Computed values

RuV2O5 [P-1, triclinic]; HSE06; largest atomic moment: 1.13 μB; magnetisation: 0.29 T; lead of parallel spins over the best other order: 2 meV per magnetic atom
Ti2Mn3Sb [P-3m1, trigonal]; revTPSS; largest atomic moment: 1.37 μB; magnetisation: 0.29 T; size of the spin polarisation at Fermi level: 100 %; lead of parallel spins over the best other order: 13 meV per magnetic atom
phosphorus pentoxide [R3, rhombohedral]; r2SCAN; formation energy: -2.06 eV/atom; vs measured: P4O10 (hexagonal, R3c): formation enthalpy -3010 kJ/mol (298 K)
La2Mg2Te5 [Pnma, orthorhombic]; r2SCAN+rVV10; volume: 31.1 Å³/atom